## Mo(CO)₅(a) → Mo(CO)₄(a) + CO(a) on the molybdenum (110) surface
r2SCAN+rVV10//rev-vdW-DF2 results
remark: the same calculation in rev-vdW-DF2 missed its lab check; the barrier may be too low, as DFT didn't follow the whole path
Ea from the adsorbed reactant: 0.22 eV

## dissociation of adsorbed CH₃CH(CH₃)OH into adsorbed CH₃CH(CH₃)O and H on Ru(0001) at an EtCp precoverage of 1.9 nm⁻², simulation cell of 1.59 nm² in the surface plane
rev-vdW-DF2 results
remark: this method missed its lab check on clean surfaces' barriers
Ea from the adsorbed reactant: 0.49 eV